EtOH adsorbed on GaN(10-10), with one OH on each top Ga and one H on each top N, coverage 1.01 per nm², intact / ωB97M-V//r2SCAN+rVV10 (remark: not checked against measurements) / adsorption energy (negative if bound) -0.76 eV
CoSi2 (space group Fm-3m), Rh migration by the vacancy mechanism, starting from Rh on Si's site and a vacancy of Si, whose lowest pair has Rh moved to Co's site / r²SCAN / Bader charge on Rh at the saddle point -1.33 e / local magnetic moment on Rh in the transition state 0 μ_B / transition-state relaxation volume -6.0 Å^3 / d$_{min}$(Rh-Si) at the TS 2.31 angstrom / d$_{min}$(Rh-Co) at the TS 2.57 angstrom